Simulation summary

When alpha-SnSe [Pnma] is calculated with G0W0@r2SCAN (with r2SCAN's spin-orbit coupling added), the calculated direct bandgap Eg,dir (G0W0 with SOC) is 1.20 eV and the calculated ΔEg (direct minus fundamental, SOC-corrected G0W0) is 0.21 eV.
We ran G0W0@r2SCAN (with r2SCAN's spin-orbit coupling added) on Li2CdSnTe4 [Pmn21] and found that its calculated direct bandgap Eg,dir (G0W0 with SOC) is 1.95 eV and its calculated ΔEg (direct minus fundamental, SOC-corrected G0W0) is 0.00 eV.
We ran G0W0@r2SCAN (with r2SCAN's spin-orbit coupling added) on LaRhS3 [Pnma] and found that its calculated direct bandgap Eg,dir (G0W0 with SOC) is 1.45 eV and its calculated ΔEg (direct minus fundamental, SOC-corrected G0W0) is 0.07 eV.
We ran G0W0@r2SCAN on V2O5 [Fdd2] and found that its calculated direct bandgap Eg,dir (G0W0 with SOC) is 4.64 eV and its calculated ΔEg (direct minus fundamental, SOC-corrected G0W0) is 0.00 eV.
When BaCdSnTe4 [Ama2] is calculated with G0W0@r2SCAN (with r2SCAN's spin-orbit coupling added), the calculated direct bandgap Eg,dir (G0W0 with SOC) is 1.78 eV and the calculated ΔEg (direct minus fundamental, SOC-corrected G0W0) is 0.24 eV.
We ran G0W0@r2SCAN (with r2SCAN's spin-orbit coupling added) on SbTeI [C2/m] and found that its calculated direct bandgap Eg,dir (G0W0 with SOC) is 1.61 eV and its calculated ΔEg (direct minus fundamental, SOC-corrected G0W0) is 0.32 eV.
When Ga2TeS [P63mc] is calculated with G0W0@r2SCAN (with r2SCAN's spin-orbit coupling added), the calculated direct bandgap Eg,dir (G0W0 with SOC) is 1.45 eV and the calculated ΔEg (direct minus fundamental, SOC-corrected G0W0) is 0.00 eV.
When Tl2BeSnTe4 [I-42m] is calculated with G0W0@r2SCAN (with r2SCAN's spin-orbit coupling added), the calculated direct bandgap Eg,dir (G0W0 with SOC) is 1.08 eV and the calculated ΔEg (direct minus fundamental, SOC-corrected G0W0) is 0.03 eV.